Compound	Case	Method	Remark	Result
Si (silicon)	Cl–Ge complex (Cl(i)–Ge(Si)), total magnetic moment 0 μB for q = +1 and 1 μB for q = 0	r²SCAN	the pair isn't bound at some charges; depends on the cell's size; such values missed their lab check	ΔE_rel at q = +1, initial geometry q = 0 0.02 eV; Huang–Rhys factor S for relaxation in charge state +1 from the geometry of charge state 0 0.81; ħω_eff, charge state q = +1, along the +1/0 configuration coordinate 28 meV; ΔE_rel at q = 0, initial geometry q = +1 0.02 eV; Huang–Rhys factor S for relaxation in charge state 0 from the geometry of charge state +1 0.72; ħω_eff, charge state q = 0, along the +1/0 configuration coordinate 23 meV
bare buckled-dimer Ge(100)-p(2×2) surface	band of the antisymmetric Si-C stretch of CH3 bonded to Si (mixed with the rock of CH3 bonded to Si; one mode per cell) at the reacting site after the step SiMe3(NMe2) → SiMe3* + NMe2*, supercell cross-section 1.3 nm²	GGA-PBEsol	the product may have lower forms	mean bond length ⟨r⟩ of the stretching bonds 1.876 angstrom
reaction Ni(CH2CHCH2)(Cp)* → Ni(cyclo[CCHCHCHCH])(CH2CHCH2)* + H* on Al-terminated NiAl(100)	-	RPBE//rev-vdW-DF2	-	E_a from the adsorbed reactant 1.18 eV; transition-state energy referenced to the vapour-phase reactant -0.74 eV
Q³ α-cristobalite SiO2(101) surface (4.9 SiOH nm⁻²)	band of the bend of OH bonded to Si (mixed with the Si-O stretch of OH bonded to Si; motion of the slab's own bonds; the higher in wavenumber of 2 such; one mode per cell) at the reacting site after the step Hf-O-H* + TiCl4 → Hf-O-TiCl3* + HCl (earlier: HfCl4 binds at O-H and loses Cl as HCl, then H2O replaces the grafted group's Cl with OH, releasing HCl (three times)), supercell cross-section 1.6 nm²	GGA-PBEsol	such values missed their lab check in r2SCAN+rVV10; the product may have lower forms	harmonic vibrational wavenumber ν̃ 959 1/cm